First-principles data

HO2⁻-mediated Ge–Ge bond oxidation of the Ge model cluster Ge(GeH3)2(OH)–GeH3 in water, 3 additional explicit water molecules, 1 M etchant, stepwise oxidation, alternative to the lowest pathway found by PBE0-D3(BJ)/SMD//B3LYP-D4 (remark: this method missed its lab check; rough, as a constrained structure stands in for a saddle; ωB97M-V's barriers for Ge and SiGe are far above those from measured etch rates) => maximum Gibbs energy rise from the reactants or any minimum to a later transition state at 25 °C 71.0 kJ mol⁻¹
the aqueous cleavage of the Ge-O bond of Ge(OH)2F-OSiH3 (a cluster model of SiGe's oxide) by OH⁻, 3 further explicit waters, etchant at 1 mol/L, associative path by PBE0-D3(BJ)/SMD//B3LYP-D4 (remark: this method missed its lab check) => maximum Gibbs energy rise from the reactants or any minimum to a later transition state at 25 °C 43.8 kJ mol⁻¹, log10 of the pseudo-first-order Eyring rate constant per bond in s⁻¹ at 25 °C and 1 mol/L etchant 5.1
oxidation of the In–As bond in the InAs cluster model In(OH)2(H2O)-AsH2 by Br2 in aqueous solution, 3 additional explicit water molecules, 1 M etchant, stepwise oxidation, alternative to the lowest pathway found by ωB97M-V/C-PCM//B3LYP-D4 (remark: this method missed its lab check; rough, as a constrained structure stands in for a saddle; the metal has fewer neighbors than in many solids, so may react far more easily than its film; the metal may hold too few waters; ωB97M-V's barriers on metals are below measured ones) => maximum Gibbs energy rise from the reactants or any minimum to a later transition state at 25 °C 25.1 kJ mol⁻¹
aqueous cleavage of the Si-H bond of Si(NH2)3-H (a cluster model of hydrogen-rich nitride or polysilazane) by water, associative mechanism in pure water, 3 extra explicit H2O, alternative to the lowest-energy path found by LC-ωPBE-D3(BJ)/SMD//B3LYP-D4 (remark: this method missed its lab check) => maximum Gibbs energy rise from the reactants or any minimum to a later transition state at 25 °C 101.0 kJ mol⁻¹
aqueous W-O scission with OH⁻ as the etching species (WO2(OH)-OWO2OH cluster for WO3), hydrolysis reaction, 6 additional explicit waters, etchant concentration 1 mol/L by ωB97M-V/SMD//B3LYP-D4 (remark: this method missed its lab check; the metal has fewer neighbors than in many solids, so may react far more easily than its film; the metal may hold too few waters; ωB97M-V's barriers on metals are below measured ones; forms with a further bridge, which can be much lower, were left out) => maximum Gibbs energy rise from the reactants or any minimum to a later transition state at 25 °C 16.2 kJ mol⁻¹, log10 of the pseudo-first-order Eyring rate constant per bond in s⁻¹ at 25 °C and 1 mol/L etchant 9.9
Ge-H scission by OH⁻ (aq., Ge(SiH3)3-H cluster for SiGe), 1 M etchant, +3 explicit H2O, direct reaction, no adduct formed by PBE0-D3(BJ)/SMD//B3LYP-D4 (remark: this method missed its lab check; ωB97M-V's barriers for Ge and SiGe are far above those from measured etch rates) => maximum Gibbs energy rise from the reactants or any minimum to a later transition state at 25 °C 119.3 kJ mol⁻¹, log10 of the pseudo-first-order Eyring rate constant per bond in s⁻¹ at 25 °C and 1 mol/L etchant -8.1
the aqueous cleavage of the Hf-N bond of Hf(NH2)3-NHHf(NH2)3 (a cluster model of a nitrogen-rich nitride of Hf) by F⁻, 3 further explicit waters, etchant at 1 mol/L, an alternative to the lowest path found, a path on which the metal first binds the new group by ωB97M-V/C-PCM//B3LYP-D4 (remark: this method missed its lab check; the metal has fewer neighbors than in many solids, so may react far more easily than its film; the metal may hold too few waters; ωB97M-V's barriers on metals are below measured ones; forms with a further bridge, which can be much lower, were left out) => maximum Gibbs energy rise from the reactants or any minimum to a later transition state at 25 °C 22.7 kJ mol⁻¹
F⁻ attack on the germanium model cluster GeH2(GeH3)-GeH3 with Ge–Ge bond rupture in aqueous solution, 1 M etchant, +3 explicit H2O, direct reaction, no adduct formed by PBE0-D3(BJ)/SMD//B3LYP-D4 (remark: this method missed its lab check; ωB97M-V's barriers for Ge and SiGe are far above those from measured etch rates) => maximum Gibbs energy rise from the reactants or any minimum to a later transition state at 25 °C 162.3 kJ mol⁻¹, log10 of the pseudo-first-order Eyring rate constant per bond in s⁻¹ at 25 °C and 1 mol/L etchant -15.6
the aqueous cleavage of the Si-N bond of Si(OH)3-N(SiH3)2 (a cluster model of silicon nitride) by water, 3 further explicit waters, in pure water, associative path by DLPNO-CCSD(T)/CBS//B3LYP-D4 plus ωB97M-V/SMD solvation (remark: this method missed its lab check; ωB97M-V's Si-N barriers are far below those from measured etch rates) => maximum Gibbs energy rise from the reactants or any minimum to a later transition state at 25 °C 115.0 kJ mol⁻¹, common logarithm of the transition-state theory (TST) rate per bond per second in pure water at 25 °C -7.4
the aqueous cleavage of the Ge-H bond of GeH(GeH3)2-H (a cluster model of germanium) by NH2O⁻, 3 further explicit waters, etchant at 1 mol/L, direct path with no adduct by ωB97M-V/SMD//B3LYP-D4 (remark: this method missed its lab check; ωB97M-V's barriers for Ge and SiGe are far above those from measured etch rates) => maximum Gibbs energy rise from the reactants or any minimum to a later transition state at 25 °C 126.0 kJ mol⁻¹, log10 of the pseudo-first-order Eyring rate constant per bond in s⁻¹ at 25 °C and 1 mol/L etchant -9.3, Eyring log(k2/M⁻¹ s⁻¹) per bond at 25 °C and infinite dilution -9.3
aqueous Si–N hydrolysis assisted by H3PO4 at the SiF-NH corner site of a Si4(NH)6 cage cluster model of silicon nitride with the remaining corners capped by H, associative pathway, 3 additional explicit waters, etchant concentration 1 mol/L by LC-ωPBE-D3(BJ)/SMD//B3LYP-D4 (remark: this method missed its lab check; ωB97M-V's Si-N barriers are far below those from measured etch rates) => maximum Gibbs energy rise from the reactants or any minimum to a later transition state at 25 °C 13.5 kJ mol⁻¹, log10 of the pseudo-first-order Eyring rate constant per bond in s⁻¹ at 25 °C and 1 mol/L etchant 10.4
Si(SiH3)3-Br + H2O (aqueous Si-Br cleavage assisted by H3PO4, cluster model of halogen-etched Si), with 3 extra explicit water molecules and 1 M etchant, via a direct route with no adduct, other than the lowest route identified by r²SCAN-D4/SMD//B3LYP-D4 (remark: this method missed its lab check) => maximum Gibbs energy rise from the reactants or any minimum to a later transition state at 25 °C 53.7 kJ mol⁻¹